4H-SiC, (As_Si + v_C) complex, 4H polytype, charge +2, spin 1/2, on the hexagonal site of C and the hexagonal site of Si, about C3v symmetry, nucleus: Si with 4 C at 1.88 to 1.91 Å, 6.16 Å from the atom with the most spin, mean of 3 alike by DD-PBE0 on HSE06 geometries -> net spin within the atom's Voronoi cell 0.008 electrons
Si-I, (Sb_Si + C_i) complex, charge 0, spin 1/2, about Cs symmetry, nucleus: Si with 3 Si at 2.35 to 2.37 Å and 1 Sb at 2.66 Å, 5.86 Å from the atom with the most spin by DFT-HSE06 -> net spin within the atom's Voronoi cell 0.095 electrons, PAW-sphere s spin population of the atom 0.011 electrons, p-projected spin magnetization within the atom's PAW sphere 0.034 electrons
monoclinic HfO2 (P21/c), B on Hf's site, charge 0, spin 1/2, about C1 symmetry, nucleus: Hf with 7 O at 2.03 to 2.23 Å, 2.23 Å from the atom with the most spin by r2SCAN on HSE06 geometries -> net spin within the atom's Voronoi cell -0.006 electrons